[DFT-r2SCAN] Ag6AuIn (space group P-6m2, hexagonal): mean Bader effective charge QB of Ag = -0.01 e, mean Bader effective charge QB of Au = -0.37 e, mean Bader effective charge QB of In = 0.44 e
[r2SCAN+U] AgMgCrCl6 (space group P-31c): mean Bader effective charge QB of Ag = 0.69 e, mean Bader effective charge QB of Mg = 1.74 e, mean Bader effective charge QB of Cr = 1.66 e, mean Bader effective charge QB of Cl = -0.68 e